Nb2FeMn in Fm-3m, no. 225 by MACE-MPA-0 (machine-learned potential) (remark: without LO-TO splitting) -> highest optical phonon frequency at Γ 213 cm-1
LaNi2Si in Pmmn, no. 59 by DFT (PBEsol) (remark: without LO-TO splitting) -> highest optical phonon frequency at Γ 389 cm-1
K2Ag2SeTe in P-6m2 by N12 (remark: without LO-TO splitting) -> highest optical phonon frequency at Γ 158 cm-1
RuPtGeSi in Pmc21, no. 26 by DFT (PBEsol) (remark: without LO-TO splitting) -> highest optical phonon frequency at Γ 428 cm-1
ordered CdS0.625Te0.375 in P3m1, no. 156 by DFT (PBEsol) (remark: without LO-TO splitting) -> highest optical phonon frequency at Γ 286 cm-1
HfTe2 in P63mc, no. 186, -1% biaxial strain in the (0001) plane by r2SCAN+rVV10 (remark: without LO-TO splitting) -> highest optical phonon frequency at Γ 191 cm-1
Na2Au2SnPbO4 in C2, no. 5, on the lattice of Ag2Au2SnPbO4 by DFT (PBEsol) (remark: without LO-TO splitting) -> highest optical phonon frequency at Γ 603 cm-1
Pb4HgS3Se2 in R3m, no. 160 by DFT (PBEsol) (remark: without LO-TO splitting) -> highest optical phonon frequency at Γ 226 cm-1
NiCr in Pmma, no. 51 by HSE06 hybrid DFT (remark: without LO-TO splitting) -> highest optical phonon frequency at Γ 314 cm-1
YHOSe in P21/m, no. 11, -4.5% biaxial strain in the (001) plane by HSE06 hybrid DFT (remark: without LO-TO splitting) -> highest optical phonon frequency at Γ 3713 cm-1
Rb4HgP2 in R-3m, no. 166 by MACE-MPA-0 (machine-learned potential) (remark: without LO-TO splitting) -> highest optical phonon frequency at Γ 307 cm-1
K2Li2SrP2 in R-3m by DFT (PBEsol) (remark: without LO-TO splitting) -> highest optical phonon frequency at Γ 367 cm-1
ZnSiAs2 in Pna21, no. 33 by r2SCAN meta-GGA (remark: without LO-TO splitting) -> highest optical phonon frequency at Γ 408 cm-1
Ag2CuAsTe4 in I-4, +2% biaxial strain in the (110) plane, other dimensions held by PET-OMAD-S (machine-learned potential) (remark: without LO-TO splitting) -> highest optical phonon frequency at Γ 183 cm-1
NaLiSe in F-43m by PET-OMAD-S+D3(BJ) (machine-learned potential) (remark: without LO-TO splitting) -> highest optical phonon frequency at Γ 268 cm-1
LaRuGa5 in P4/mmm, no. 123 by PET-OMAD-S (machine-learned potential) (remark: without LO-TO splitting) -> highest optical phonon frequency at Γ 234 cm-1
YVS4 in I41/amd, no. 141 by PET-OMAD-S (machine-learned potential) (remark: without LO-TO splitting) -> highest optical phonon frequency at Γ 506 cm-1
NaLiBe2P2 in P-3m1, no. 164 by r2SCAN meta-GGA (remark: without LO-TO splitting) -> highest optical phonon frequency at Γ 675 cm-1
ZrWCoSi2 in I-4m2, no. 119, +3% biaxial strain in the (110) plane, other dimensions held by HSE06 hybrid DFT (remark: without LO-TO splitting) -> highest optical phonon frequency at Γ 451 cm-1
Y3GaAlN5 in R3m, on the lattice of In3GaAlN5 by DFT (PBEsol) (remark: without LO-TO splitting) -> highest optical phonon frequency at Γ 841 cm-1
Fr5CuO2Po in P4/mmm, no. 123, +1% uniaxial strain along [110] by DFT (PBEsol) (remark: without LO-TO splitting) -> highest optical phonon frequency at Γ 599 cm-1
Sn2Si3Ge5 in R3m by PET-OMAD-S (machine-learned potential) (remark: without LO-TO splitting) -> highest optical phonon frequency at Γ 377 cm-1
MgSiS3 in R-3, no. 148 by rVV10 (remark: without LO-TO splitting) -> highest optical phonon frequency at Γ 433 cm-1
F in Cmce, no. 64 by r2SCAN+D3(BJ) (remark: without LO-TO splitting) -> highest optical phonon frequency at Γ 1024 cm-1
HgGeCl6 in R-3 by r2SCAN meta-GGA (remark: without LO-TO splitting) -> highest optical phonon frequency at Γ 312 cm-1
GaAlNSb in Cc, no. 9 by DFT (PBEsol) (remark: without LO-TO splitting) -> highest optical phonon frequency at Γ 641 cm-1
LuCoIrGe2 in I-4m2, no. 119, on the lattice of LaCoIrGe2 by r2SCAN meta-GGA (remark: without LO-TO splitting) -> highest optical phonon frequency at Γ 241 cm-1
InGa2AlN2As2 in Pm, no. 6 by PET-MAD-S 1.6 (machine-learned potential) (remark: without LO-TO splitting) -> highest optical phonon frequency at Γ 535 cm-1
YRh2Sn in I4/mmm, no. 139 by PET-OMAD-S (machine-learned potential) (remark: without LO-TO splitting) -> highest optical phonon frequency at Γ 209 cm-1
CsAgSe in P4/nmm, no. 129 by PET-MAD-S 1.6 (machine-learned potential) (remark: without LO-TO splitting) -> highest optical phonon frequency at Γ 130 cm-1
ordered PbSe0.6Te0.4 in Immm, no. 71 by r2SCAN meta-GGA (remark: without LO-TO splitting) -> highest optical phonon frequency at Γ 139 cm-1
YSc3Al4Sn4 in Cm by r2SCAN meta-GGA (remark: without LO-TO splitting) -> highest optical phonon frequency at Γ 285 cm-1